DFT results

With r2SCAN ΔSCF on r2SCAN+rVV10 geometries, we obtain for a surface O atom (bonded to 2 Hf, and to Hf of the adsorbate; 0.1 Å below the adsorbate-free surface's top heavy atom; one of 2 alike) beside the adsorbed product of the step O-H* + O-Hf(C5H5)(NMe2)2* → (O)2Hf(C5H5)(NMe2)* + HNMe2 (earlier: HfCp(NMe2)3 binds at O-H and loses NMe2 as HNMe2) on hydroxylated m-HfO₂(001) at a bridging OH coverage of 7.6 nm⁻² (adsorbate coverage of 0.95 per nm²) (remark: its lab check passed, but had no case like this; the product may have lower forms) an EB(O 1s) (adsorbate-free surface E_vac = 0, calibrated to one experimental line) of 534.99 eV, an O 1s binding energy shift relative to the substrate peak of -0.31 eV, an O 1s CLS in the initial-state approximation, relative to the substrate peak of -0.38 eV and a ΔBE_final(O 1s) vs. substrate peak of 0.07 eV.